Simulation summary

## CaZnSbF (No. 129)
r2SCAN with spin–orbit coupling results
remark: The undoped crystal's own electrons and holes change the coefficient by 10 μV/K or more up to 10¹⁹ per cm³ at 600 K and up to 10¹⁹ at 900 K, and the second set's often at heavier doping and lower temperature too. Those values, of which some even have their sign reversed, hang on the gap, and on giving electrons and holes the same relaxation time. r2SCAN usually makes a gap too narrow. HSE06 gives these bands a gap of 0.76 eV
undoped conductivity over relaxation time (a, 300 K): 0.0029 ×10¹⁸ per Ω m s
undoped conductivity over relaxation time (a, 600 K): 0.31 ×10¹⁸ per Ω m s
undoped conductivity over relaxation time (a, 900 K): 1.9 ×10¹⁸ per Ω m s
undoped conductivity over relaxation time (c, 300 K): 5.8e-05 ×10¹⁸ per Ω m s
undoped conductivity over relaxation time (c, 600 K): 0.0038 ×10¹⁸ per Ω m s
undoped conductivity over relaxation time (c, 900 K): 0.016 ×10¹⁸ per Ω m s

## HPC-Bi<sub>2</sub>O<sub>3</sub>, conduction electrons
HSE06 with spin–orbit coupling results
Seebeck coefficient at 900 K (doping 1e+18 per cm³): -624 μV/K
Seebeck coefficient at 900 K (doping 1e+19 per cm³): -427 μV/K
Seebeck coefficient at 900 K (doping 1e+20 per cm³): -242 μV/K
Seebeck coefficient at 900 K (doping 1e+21 per cm³): -95 μV/K

## RbNdS2 (R-3m), at 300 K
r2SCAN+rVV10 results
cubic forces at classical thermal displacements percent of harmonic: 21
four phonon percent of heat carrying phonons scattering: 10
tunnelling percent of conductivity: 2

## Na<sub>5</sub>TaO<sub>5</sub> (sodium tantalum oxide) (No. 15)
DFT-r2SCAN results
percent change of axes for 1 percent of volume (a): 0.26
percent change of axes for 1 percent of volume (b): 0.44
percent change of axes for 1 percent of volume (c): 0.27

## Zr<sub>3</sub>AlC<sub>2</sub> MAX phase
HSE06 with spin–orbit coupling results
undoped conductivity over relaxation time (a, 300 K): 350 ×10¹⁸ per Ω m s
undoped conductivity over relaxation time (a, 600 K): 350 ×10¹⁸ per Ω m s
undoped conductivity over relaxation time (a, 900 K): 360 ×10¹⁸ per Ω m s

## GeSbS (No. 52), free holes
r2SCAN with spin–orbit coupling results
highest power factor over relaxation time (300 K): 15 ×10¹⁰ W/(m K² s)
highest power factor over relaxation time (600 K): 24 ×10¹⁰ W/(m K² s)
highest power factor over relaxation time (900 K): 28 ×10¹⁰ W/(m K² s)

## InSiTe<sub>3</sub> (No. 12)
r2SCAN+rVV10 and r2SCAN results
strongest infrared line: 355 cm-1
strongest infrared line's intensity: 220 km/mol
total infrared intensity: 952 km/mol
highest polar longitudinal frequency: 364 cm-1

## half-Heusler MnCuSb
DFT-r2SCAN results
vibrational free energy (50 K): 25 meV/atom
vibrational free energy (100 K): 20 meV/atom
vibrational free energy (200 K): -2 meV/atom
vibrational free energy (298 K): -35 meV/atom
vibrational free energy (600 K): -182 meV/atom
vibrational free energy (1000 K): -436 meV/atom

## chalcopyrite CdSiSb<sub>2</sub>, 600 K
r2SCAN+rVV10 results
lattice thermal conductivity within one 100 nm grain (a): 1.6 W/(m K)
lattice thermal conductivity within one 100 nm grain (b): 1.6 W/(m K)
lattice thermal conductivity within one 100 nm grain (c): 1.2 W/(m K)

## spinel Co<sub>3</sub>Se<sub>4</sub>, 300 K
DFT-r2SCAN results
cubic forces at classical thermal displacements percent of harmonic: 16
four phonon percent of heat carrying phonons scattering: 4
tunnelling percent of conductivity: 2

## LaCuMnSe<sub>3</sub> (lanthanum copper manganese selenide) (No. 11)
DFT-HSE06 results
electronic permittivity: 7.83
refractive index: 2.80
birefringence: 0.164
reflectance below the gap: 0.224
electronic polarisability: 22.7 Å³ per formula unit

## Cs<sub>3</sub>In<sub>2</sub>Br<sub>9</sub> (cesium indium bromide) (No. 194)
r2SCAN+rVV10 results
mean phonon frequency (Cs): 48 cm-1
mean phonon frequency (In): 125 cm-1
mean phonon frequency (Br): 96 cm-1